Computed values

We ran MACE-MPA-0 (machine-learned potential) on the (001) surface plane of fcc Co (8.7 Å slab) and found that its surface energy is 2.6 J/m2. In the lab, Co (Fm-3m) shows a mean surface energy of 1.95 J/m² (solid at melting point). We ran LDA on the (11-20) surface plane of Cd2ZnTe3 (space group P3m1) (4.6 Å slab) (remark: doubtful: it includes the strain energy of another functional's geometry) and found that its surface energy is 0.4 J/m2. We ran PBEsol on the (10-10) surface of w-BN (space group P63mc) (4.4 Å film) (remark: doubtful: it includes the strain energy of another functional's geometry) and found that its surface energy is 0.6 J/m2. When the (10-10) surface plane of NiAs-type CrSb (space group P63/mmc) (13.9 Å slab) is calculated with LDA (remark: doubtful: it includes the strain energy of another functional's geometry), the surface energy is 1.3 J/m2. We ran r2SCAN on the (11-20) surface of α-NaAlO2 (space group R-3m) (7.2 Å film) and found that its surface energy is 1.7 J/m2. When the (010) surface plane of Zn4S3Se (space group Cm) (5.9 Å slab) is calculated with r2SCAN+rVV10 (remark: doubtful: it includes the strain energy of another functional's geometry), the surface energy is 0.7 J/m2. We ran PBEsol on the (11-20) surface plane of Sc3AlN4 (space group R-3m) (6.2 Å slab) and found that its surface energy is 2.6 J/m2. We ran PET-OMat-S (machine-learned potential) on the (100) surface plane of rutile VO2 (11.5 Å slab) and found that its surface energy is 1.0 J/m2. We ran PET-OMat-S (machine-learned potential) on the (101) surface plane of FeCu4Al5 (space group P4/mmm) (8.6 Å slab) and found that its surface energy is 1.6 J/m2. When the (11-20) surface plane of B2AsSb (space group R3m) (5.3 Å slab) is calculated with rSCAN (remark: doubtful: it includes the strain energy of another functional's geometry), the surface energy is 1.3 J/m2. When the (001) surface plane of SnGe2O6 (space group C2/c) (5.3 Å slab) is calculated with rigid-ion Morse (force field), the surface energy is 1.7 J/m2. We ran PBE on the (10-10) surface of Hf2CO (space group R-3m) (3.7 Å film) (remark: doubtful: it includes the strain energy of another functional's geometry) and found that its surface energy is 2.4 J/m2. We ran PBE on the (11-20) surface plane of GaAlNP (space group R3m) (7.1 Å slab) and found that its surface energy is 0.5 J/m2. When the (001) surface plane of FeSi-type AuBe (9.3 Å slab) is calculated with PBE+SOC (remark: doubtful: it includes the strain energy of another functional's geometry), the surface energy is 1.1 J/m2. We ran RPBE on the (110) surface plane of zinc-blende CdSe (space group F-43m) (8.6 Å slab) (remark: doubtful: it includes the strain energy of another functional's geometry) and found that its surface energy is 0.2 J/m2. When the (11-20) surface plane of TaC (space group P63/mmc) (5.6 Å slab) is calculated with PBE, the surface energy is 2.4 J/m2. In the lab, TaC (phase not stated) shows a mean surface energy of 1.29 J/m² (1373 K).